Within PBE, GaAl2As2P [Cm] is found to have a shortest interatomic distance d_min of 2.388 Å.